First-principles data

r2SCAN gives a regular As-As bond with added H near the interface of Al2O3 on As-terminated In0.5Ga0.5As(001) (1.2 Å into the In0.5Ga0.5As from interface 2, the lower As-terminated (001) face of In0.5Ga0.5As against Al2O3) (remark: one site in one model; a metastable level in HSE06; includes a wider rearrangement of the stack; the same calculation in HSE06 missed its lab check) a thermodynamic charge-state transition energy (0/-1) from the valence band top of In0.5Ga0.5As of 0.09 eV. HISS predicts that As substituting for Ga near the pseudomorphic In0.5Ga0.5As/InP(001) interface (d = 2.3 Å from interface 1 into In0.5Ga0.5As, NN: 4 As) (remark: one site in one model; the same calculation in HSE06 missed its lab check) has a thermodynamic charge-state transition energy (+2/+1) from the valence band top of In0.5Ga0.5As of 0.31 eV and a thermodynamic charge-state transition energy (+1/0) from the valence band top of In0.5Ga0.5As of 0.64 eV.